Co2AgCu (P4mm) by GGA-PBE -> computed electronic band gap 0.00 eV